* a shorted capacitor of polar (Pca21) HfO2 (001) between RhAl(110) electrodes, 8 cation planes thick, CsCl-type RhAl strained to fit the film, abrupt single-domain model, polarization counted from cubic fluorite, polarized from bottom to top, with one O moved from the film's outermost layer into the electrode at the bottom interface, one per 79 Å², neutral cell: r2SCAN+rVV10 (remark: not checked against measurements; an electrode reconstructed) post-relaxation distance between the moved O and the closest Al 1.76 angstrom